Compound	Symmetry	Case	Theory	Remark	Ionization potential [eV]	measured
w-BN	P6_3mc, #186	(10-10) facet, 6.6 Å film	HSE06	-	6.48	-
beta-Ga2O3	-	(100) facet, 11.9 Å film	vdW-DF2	-	7.41	-
BiSb3Se4Te2	Pm	sheet, 2 layers	SCAN	doubtful	5.51	-
Ge7Si	C2/m	(001) surface, 8.0 Å film, hydrogen-capped	HSE06@PBE	-	4.83	-
InAlO3	R3m, #160	(11-20) facet, 9.8 Å film	r2SCAN	-	5.98	-
In4AlP5	R3m	(11-20) surface, 4.1 Å film	PBEsol	-	5.52	-
AgInTe2	R3m, #160	(11-20) facet, 7.0 Å film	PBE	-	5.02	-
ordered Ge0.5Si0.5O2	P2_1, #4	(001) facet, 7.0 Å film	PBEsol	-	8.07	-
Li2GeO3	Cmc2_1, #36	(110) facet, 9.5 Å film	HSE06@PBE	-	7.35	-
SnGePCl	Pmn2_1, #31	sheet, 2 layers	rev-vdW-DF2	-	5.74	-
PbCdSSe	R3m, #160	(11-20) facet, 4.0 Å film	HSE06@PBE	-	5.65	-
BaSiN2	Cmce, #64	(001) facet, 7.6 Å film	HSE06@PBE	-	3.92	-
Sr3CrN3	P6_3/m, #176	(0001) facet, 10.4 Å film	PBEsol	-	2.50	-
β-CuAlO2	-	(100) facet, 5.2 Å film	PBEsol	-	4.68	-
ordered Mg0.5Cd0.5S0.5Se0.5	P3m1, #156	(11-20) facet, 4.2 Å film	HSE06@PBE	-	7.02	-
AlBAs2	R3m, #160	(11-20) facet, 7.4 Å film	r2SCAN	-	5.34	-
α-cristobalite SiO2	P41212	(100) surface, 12.7 Å film	optB86b-vdW	-	7.38	SiO2 (amorphous): ionisation energy = 9.4 eV
Sb2STe2	R3m, #160	sheet, 2 layers	LDA	doubtful	5.94	-
WMoSe2Te2	Pm	sheet, 1 layer	rev-vdW-DF2	-	5.12	-
InTaS2Se2	Pm, #6	sheet, 1 layer	HSE06@PBE	doubtful	6.01	-
15R-ZnS	R3m, #160	(11-20) facet, 7.7 Å film	LDA	-	6.22	ZnS (phase not stated): ionisation energy = 7.5 eV
GaAlSbBi	-	(11-20) film, about 9 Å thick (on the ordered crystal's own axes)	HSE06@PBE	-	4.65	-
Ga2AlN3	P3m1, #156	(11-20) facet, 6.4 Å film	WC	-	5.73	-
zinc blende AlP	F-43m, #216	(110) facet, 13.6 Å film	WC	-	5.51	-
ZrPtS2Se2	Pm	sheet, 4 layers	r2SCAN+rVV10	doubtful	5.40	-
ordered W0.5Mo0.5S2	-	substitutional selenium on the sulfur site (SeS) (next to 1 Mo and 2 W) in a sheet, 1 in 24	PBEsol	doubtful	5.79	-
GeBi2S2Te2	R3m	sheet, 1 layer	r2SCAN+rVV10	doubtful	5.43	-
ordered Hf0.5Zr0.5O2	Pmmn, #59	(100) facet, 8.9 Å film	HSE06@PBE	-	6.26	-
Ba2AgSb	Fm-3m, #225	(110) facet, 14.8 Å film	revPBE+D3(BJ)	-	2.81	-
Mg2SO	P4/mmm, #123	(110) facet, 4.9 Å film	PBE	-	5.74	-
GaAlO3	R3c, #161	(11-20) facet, 7.3 Å film	PBE+D3	-	6.99	-
monoclinic AlNbO4	C2/m	(100) surface, 11.7 Å film	PBE	-	7.64	-